Compound, Space group, System, Functional, Remark, Result
Be1 Re1 Zr1, "Pnma, #62", -, GGA-PBEsol, -, theoretical density 10.86 g cm⁻³; N(E_F) 0.62 per eV per atom
K2 Se3, "Cmc21, #36", -, "an optimally tuned hybrid (PBE-based, with a spin-orbit correction)", -, calculated direct–fundamental bandgap difference (optimally tuned hybrid functional) 0.09 eV
In1 La1 Pt1, "P-62m, #189", -, r²SCAN, -, theoretical density 10.35 g cm⁻³; E_coh per atom 5.11 eV/atom; N(E_F) 0.79 per eV per atom
matlockite (PbClF), -, -, DD-r2SCANH with spin-orbit coupling, -, DD-r²SCANH E_g(min. direct) − E_g(fundamental) 0.08 eV
H6 K2 Ti1, "P-62m, #189", -, r²SCAN, -, net spin moment 0.00 μB per atom
NaOH·H2O, "Pna21, #33", -, r²SCAN, -, electronic part of the relative permittivity (ε_el) 2.21; frequency of the lowest Γ-point optical mode 63 1/cm; wavenumber of the highest vibrational mode at the Brillouin zone center with TO–LO splitting 3616 1/cm; average polar-mode frequency ⟨ω⟩ 135 1/cm
O4 Sc1 Ta1, "I41md, #109", temperature: 300, "PET-OMAD, anharmonic (SCPH), static frequency at 300 K (on a structure that the potential relaxed and DFT didn't)", -, static frequency of the lowest Γ-point optical phonon at room temperature from SCPH with a machine-learned potential 92 1/cm
Co1 Cu1 O5 Sr2, "I4mm, #107", -, r²SCAN, the magnetic order is undecided, net spin moment 0.22 μB per atom